Compound, Space group, Case, Functional, Remark, Ionization energy [eV], measured
tetragonal YOCl(101) surface, P4/nmm, 13.2 Å film, GGA-PBE, -, 6.15, -
tetragonal CdZn₂S₃(100) surface, I4̄m2, 5.9 Å film, PBEsol+D3(BJ), -, 5.94, -
cuprite-type Ag₂O(111) surface, -, 10.9 Å film, PBE+D3(BJ), -, 5.03, -
rhombohedral ordered Cd₀.₄Zn₀.₆S₀.₈Se₀.₂(112̄0) surface, R3m, 4.0 Å film, LDA, -, 6.36, -
trigonal CdMnTe₂(112̄0) surface, P3m1, 9.0 Å film, GGA-PBEsol, not the ground state, 4.81, -
R8 Ge(112̄0) surface, -, "6.2 Å film, hydrogen-capped", GGA-PBE, -, 4.81, -
monoclinic ordered In₀.₇₅Ga₀.₂₅Sb(010) surface, Cm, 9.3 Å film, GGA-PBE, -, 4.57, -
CdHgSSe, R3m, "(11-20) surface, 6.5 Å film", r²SCAN, -, 5.79, -
ordered BiSbSe₀.₅Te₂S₀.₅, -, sheet, GGA-PBE, doubtful, 5.50, -
BiTeI, -, "Si-for-Bi substitution in a sheet, under +0.75% of biaxial strain in its plane, 8.33% Si", GGA-PBE, doubtful, 5.17, -
ordered Mo₀.₅W₀.₅S₂, -, sheet, r²SCAN, -, 6.01, -
triclinic PbC₂O₄, P1̄, "sheet, 2 layers", rev-vdW-DF2, -, 5.89, -
InGaSe2, R3m, "sheet, 2 layers", revTPSS, doubtful, 5.41, -
trigonal ordered In₀.₅Ga₀.₅Sb(112̄0) surface, P3m1, 4.5 Å film, GGA-PBE, -, 4.85, -
alpha-TeO₂(001) surface, -, 9.3 Å film, PBE+D3, -, 5.20, -
rhombohedral PbSnSTe(112̄0) surface, R3m, 8.8 Å film, HSE06@PBE, -, 4.86, -
rhombohedral Bi₂Te₂S, R3m, "sheet, 2 layers", GGA-PBEsol, doubtful, 4.71, -
wurtzite BP(101̄0) surface, -, 5.5 Å film, HSE06@PBE, -, 5.87, -
RuTe2, -, "(010) film, about 13 Å thick, with Se for the outermost Te", HSE, -, 5.32, -
tetragonal ordered Ga₀.₈Al₀.₂P(100) surface, I4̄m2, 5.8 Å film, RPBE, -, 5.26, -
rhombohedral NaLaO₂(112̄0) surface, R3̄m, 7.2 Å film, SCAN, -, 3.86, -
alpha-cristobalite GeO₂(100) surface, -, 9.9 Å film, GGA-PBEsol, -, 8.32, -
rhombohedral GeSb₂Se₂Te₂, R3m, "sheet, 1 layer", HSE, "doubtful: the step to a band edge, which was taken from another method's bands, may not hold here", 4.83, -
Ba2SnO4, I4/mmm, "(001) surface, 20.2 Å film", r2SCAN+rVV10, -, 3.89, -
orthorhombic CSi₂(100) surface, Imm2, 8.0 Å film, GGA-PBE, -, 5.18, -
AgCuS, Cmcm, "(100) surface, 3.9 Å film", GGA-PBEsol, -, 5.40, -
zinc-blende CdSe(110) surface, -, 8.7 Å film, HSE06@PBE, -, 6.28, "CdSe (phase not stated): ionisation energy 6.62 eV (single crystal, (110) face, 1x1 surface)"
trigonal Ga₂AlAsSb₂(112̄0) surface, P3m1, 8.5 Å film, GGA-PBE, -, 4.65, -
BSb, -, "(110) film, about 8 Å thick", r²SCAN, -, 4.96, -
trigonal ZrSSe, P3m1, "sheet, 1 layer", HSE06@PBE, -, 6.24, -
La2S3, Pnma, "(010) surface, 6.1 Å film", HSE06@PBE, -, 5.49, -
HfNI, R-3m, "sheet, 2 layers", LDA, -, 5.20, -